crystal  method  remark  enthalpy of activation at 298 K (triplet pathway, from separated reactants) [kJ/mol]
vapor-phase oxidative addition (OA) step CuI + H2O → CuH(OH)I  r²SCAN-D4//ωB97X-D3(BJ)  the same calculation in ωB97M-V missed its lab check on activation energies; part of the path wasn't followed, so the barrier may be higher  211.7